aminated monoclinic HfO2(001), with 3.8 bridging NH2 and 3.8 bridging OH per nm², reaction C6H6N* + H* → aniline at a full inhibitor layer of aniline (bound by aniline + NH2* → C6H6N* + NH3; 3.8 per nm²), 1.06 nm² cell; transition-state theory on optB88-vdW//r2SCAN+rVV10 (remark: r2SCAN+rVV10 missed its lab check on layers' densities and losses; the slab has a lower form); log10(net TOF / s⁻¹) at 150 °C, without competing reactions: -1.7; log10(net TOF / s⁻¹) at 250 °C, without competing reactions: 2.1; log10(net TOF / s⁻¹) at 350 °C, without competing reactions: 4.6; log10(net TOF / s⁻¹) at 450 °C, without competing reactions: 6.4
Si(110), with one H on each top Si atom, reaction MoCl5 → MoCl5* (in which the surface's Si-Si bond parts), 1.25 nm² cell, gas at 10 Pa; transition-state theory on optB88-vdW//r2SCAN+rVV10 (remark: r2SCAN+rVV10 missed its lab check on sticking probabilities; the product can fall back, so it assumes a further step that takes 1 s; with estimated vibrations); log10(net TOF / s⁻¹) at 150 °C, without competing reactions: -15.3; log10(net TOF / s⁻¹) at 250 °C, without competing reactions: -15.0; log10(net TOF / s⁻¹) at 350 °C, without competing reactions: -14.8; log10(net TOF / s⁻¹) at 450 °C, without competing reactions: -14.6
bare Cu(111), reaction Hf(MeCp)2Me2 → C14H19Hf* + H* (by C-H scission; Hf(MeCp)2Me2 = dimethylbis(methylcyclopentadienyl)hafnium) at a full inhibitor layer of butanethiol (bound by BuSH → C4H9S* + ½ H2; 6.1 per nm²), less one molecule per cell,, 1.48 nm² cell, gas at 10 Pa; transition-state theory on r2SCAN+rVV10 (remark: not checked against measurements; a product has no bond to the surface, and might desorb; an unconfirmed saddle; assumes that the H is carried off; with estimated vibrations); log10(net TOF / s⁻¹) at 150 °C, without competing reactions: -26.5; log10(net TOF / s⁻¹) at 250 °C, without competing reactions: -21.6; log10(net TOF / s⁻¹) at 350 °C, without competing reactions: -18.1
clean TiN(100) surface, reaction [C6H5N]H* + WOCl4 → [C6H5N]WOCl3* + HCl at a full inhibitor layer of aniline (bound by aniline → C6H6N* + ½ H2; 4.5 per nm²), less one molecule per cell,, 1.78 nm² cell, gas at 10 Pa; transition-state theory on rev-vdW-DF2//r2SCAN+rVV10 (remark: not checked against measurements; an upper limit; with estimated vibrations); log10(net TOF / s⁻¹) at 250 °C, without competing reactions: 4.1; log10(net TOF / s⁻¹) at 400 °C, without competing reactions: 4.0; log10(net TOF / s⁻¹) at 550 °C, without competing reactions: 4.0
pristine Ru(0001), reaction Ru(tmm)(CO)3 → C7H5O3Ru* + H* (by C-H scission; Ru(tmm)(CO)3 = tricarbonyl(trimethylenemethane)ruthenium) at a full inhibitor layer of butyltrihydroxysilane (bound by Si(nBu)(OH)3 → SiC4H11O3* + ½ H2; 5.1 per nm²), 1.57 nm² cell, gas at 10 Pa; transition-state theory on rev-vdW-DF2//r2SCAN+rVV10 (remark: not checked against measurements; from a constrained structure, not a true saddle; the final products' energy is unknown; the inhibitors move aside, over an unknown barrier; with estimated vibrations); log10(net TOF / s⁻¹) at 150 °C, without competing reactions: -46.9; log10(net TOF / s⁻¹) at 250 °C, without competing reactions: -38.2; log10(net TOF / s⁻¹) at 350 °C, without competing reactions: -32.2
amorphous SiO$_{2}$ with 4.1×10¹⁴ OH/cm², reaction [C2H3O2]* + Mo(MeCp)(CO)2(NO) → [C2H3O2]Mo(MeCp)(CO)(NO)* + CO (Mo(MeCp)(CO)2(NO) = dicarbonyl(methylcyclopentadienyl)(nitrosyl)molybdenum) at a full inhibitor layer of acetic acid (bound by AcOH + OH* → C2H3O2* + H2O; 3.4 per nm²), 1.45 nm² cell, gas at 10 Pa; transition-state theory on rev-vdW-DF2//r2SCAN+rVV10 (remark: not checked against measurements; from a constrained structure, not a true saddle; one patch of a glass that a learned potential made; the slab has a lower form; with estimated vibrations); log10(net TOF / s⁻¹) at 150 °C, without competing reactions: -13.3; log10(net TOF / s⁻¹) at 250 °C, without competing reactions: -11.0; log10(net TOF / s⁻¹) at 350 °C, without competing reactions: -9.4
hydroxylated hexagonal La$_{2}$O$_{3}$(0001) (10.0 OH/nm²), reaction Ru(EtCp)2 → Ru(EtCp)* + EtCp* (Ru(EtCp)2 = bis(ethylcyclopentadienyl)ruthenium), 1.20 nm² cell, gas at 10 Pa; transition-state theory on ωB97M-V//r2SCAN+rVV10 (remark: r2SCAN+rVV10 missed its lab check on sticking probabilities; crowded by its periodic images; the product can fall back, so it assumes a further step that takes 1 s; the saddle covers only part of the step; the slab has a lower form; the surface has many forms, and lower ones may exist; with estimated vibrations); log10(net TOF / s⁻¹) at 150 °C, without competing reactions: -33.6; log10(net TOF / s⁻¹) at 250 °C, without competing reactions: -30.0; log10(net TOF / s⁻¹) at 350 °C, without competing reactions: -27.5; log10(net TOF / s⁻¹) at 450 °C, without competing reactions: -25.7
pristine Mo(110), reaction [C5H4N]* + MoO2Cl2 → Cl* + [C5H4N]MoO2Cl* at a full inhibitor layer of pyridine (bound by pyridine → C5H4N* + ½ H2; 4.6 per nm²), 1.54 nm² cell, gas at 10 Pa; transition-state theory on optB88-vdW//r2SCAN+rVV10 (remark: not checked against measurements; from a constrained structure, not a true saddle; the adsorbed precursor is ionized, so this holds only at about one per cell; the product can fall back, so it assumes a further step that takes 1 s; with estimated vibrations); log10(net TOF / s⁻¹) at 250 °C, without competing reactions: -13.1; log10(net TOF / s⁻¹) at 400 °C, without competing reactions: -13.4; log10(net TOF / s⁻¹) at 550 °C, without competing reactions: -13.5
F-terminated amorphous Al$_{2}$O$_{3}$ (7.2 F nm⁻²), reaction Hf(NEtMe)4 → Hf(NEtMe)3* + NEtMe* (Hf(NEtMe)4 = tetrakis(ethylmethylamido)hafnium), 2.22 nm² cell, gas at 10 Pa; transition-state theory on ωB97M-V//r2SCAN+rVV10 (remark: r2SCAN+rVV10 missed its lab check on sticking probabilities; includes a rearrangement of the surface; one patch of a glass that a learned potential made; the slab has a lower form); log10(net TOF / s⁻¹) at 150 °C, without competing reactions: 2.0; log10(net TOF / s⁻¹) at 250 °C, without competing reactions: 3.8; log10(net TOF / s⁻¹) at 350 °C, without competing reactions: 4.0; log10(net TOF / s⁻¹) at 450 °C, without competing reactions: 4.0
model of the native oxide film on cobalt, wurtzite CoO(0001) with bridging OH at a surface density of 5.7 nm⁻², reaction O-H* + Hf(NMe2)4 → O-Hf(NMe2)3* + HNMe2 (Hf(NMe2)4 = tetrakis(dimethylamido)hafnium) at a full inhibitor layer of butylphosphonic acid (bound by BuPO3H2 → PC4H10O3* + H*; 2.8 per nm²), 1.40 nm² cell, gas at 10 Pa; transition-state theory on optB88-vdW//r2SCAN+rVV10 (remark: not checked against measurements; a product has no bond to the surface, and might desorb; a surface atom is drawn up, over an unknown barrier; an unconfirmed saddle; other bonds change too; the true top may be higher; this method nearly closes the oxide's gap; with estimated vibrations); log10(net TOF / s⁻¹) at 350 °C, without competing reactions: 4.0
bare W(110), reaction Mo(cht)(CO)3 → C10H7MoO3* + H* (by C-H scission; Mo(cht)(CO)3 = tricarbonyl(cycloheptatriene)molybdenum) at a full inhibitor layer of aniline (bound by aniline → C6H6N* + ½ H2; 2.7 per nm²), 1.48 nm² cell, gas at 10 Pa; transition-state theory on optB88-vdW//r2SCAN+rVV10 (remark: not checked against measurements; assumes that the H is carried off; from a constrained structure, not a true saddle; with estimated vibrations); log10(net TOF / s⁻¹) at 150 °C, without competing reactions: -9.1; log10(net TOF / s⁻¹) at 250 °C, without competing reactions: -8.3; log10(net TOF / s⁻¹) at 350 °C, without competing reactions: -7.6
amorphous Si3N4 with 4.3 NH2 and 4.3 NH per nm², reaction [C8H17O3P]H* + HfCl4 → [C8H17O3P]HfCl3* + HCl at a full inhibitor layer of octylphosphonic acid (bound by OctPO3H2 + NH2* → PC8H18O3* + NH3; 4.3 per nm²), 1.16 nm² cell, gas at 10 Pa; transition-state theory on r2SCAN+rVV10 (remark: not checked against measurements; a chelated product may be lower; from a constrained structure, not a true saddle; its edge-sharing tetrahedra may be unusually reactive; one patch of a glass that a learned potential made; the slab has a lower form; the top may be a constrained point on the way into the layer; with estimated vibrations); log10(net TOF / s⁻¹) at 150 °C, without competing reactions: -15.0; log10(net TOF / s⁻¹) at 250 °C, without competing reactions: -12.5; log10(net TOF / s⁻¹) at 350 °C, without competing reactions: -10.7
rutile SnO$_{2}$(110) bearing 4.7 on-top (terminal) OH and 4.7 bridging OH per square nanometre, reaction O-[C3H9Si]* + HfCl4 → O-HfCl3* + [C3H9Si]Cl at a full inhibitor layer of (dimethylamino)trimethylsilane (bound by SiMe3(NMe2) + H* → SiC3H9* + C2H7N; 2.3 per nm²), 1.29 nm² cell, gas at 10 Pa; transition-state theory on r2SCAN+rVV10 (remark: not checked against measurements; from a constrained structure, not a true saddle; sensitive to the slab's thickness; the top may be a constrained point on the way into the layer; with estimated vibrations); log10(net TOF / s⁻¹) at 150 °C, without competing reactions: -12.1; log10(net TOF / s⁻¹) at 250 °C, without competing reactions: -10.0; log10(net TOF / s⁻¹) at 350 °C, without competing reactions: -8.6
bare C54-phase TiSi$_{2}$(001), reaction Hf(NMe2)4 → Hf(NMe2)3* + NMe2* (Hf(NMe2)4 = tetrakis(dimethylamido)hafnium) at a full inhibitor layer of ethanol (bound by EtOH → C2H5O* + H*; 5.1 per nm²), 1.57 nm² cell, gas at 10 Pa; transition-state theory on rev-vdW-DF2//r2SCAN+rVV10 (remark: not checked against measurements; from a constrained structure, not a true saddle; the final products' energy is unknown; the inhibitors move aside, over an unknown barrier; the slab has a lower form; with estimated vibrations); log10(net TOF / s⁻¹) at 150 °C, without competing reactions: -34.4; log10(net TOF / s⁻¹) at 250 °C, without competing reactions: -29.2; log10(net TOF / s⁻¹) at 350 °C, without competing reactions: -25.7